{"formula": "HfZrO4", "sg": "Pc", "case": "Ta on Hf's site, net spin 2 μB at charge -1 and 1 μB at charge -2", "xc": "HSE", "remark": "one charge is never the lowest (negative U); the host also self-traps holes; such energies were too low in their lab check", "vertical photoluminescence energy for hole capture at charge -2 [eV]": 3.65}
{"formula": "monoclinic HfO₂", "case": "H-In pair (Hᵢ–In_Hf), N↑ − N↓ equivalent to 1 μB at q = -1 and 0 μB at q = -2, higher-lying local minimum at q = -1", "xc": "HSE", "remark": "one charge is never the lowest (negative U); the pair isn't bound at some charges; such energies were too low in their lab check", "Eem for electron capture at q = -1 (vertical, if radiative) [eV]": 0.61, "vertical defect-to-conduction-band transition energy, initial charge -2 [eV]": 4.49}